| Compound | Symmetry | System | Theory | Surface energy [J/m2] |
|---|---|---|---|---|
| Mo-Pt compound MoPt | P4/mmm | (101)-oriented surface, 4.5 Å thick film | DFT (r2SCAN) | 2.21 |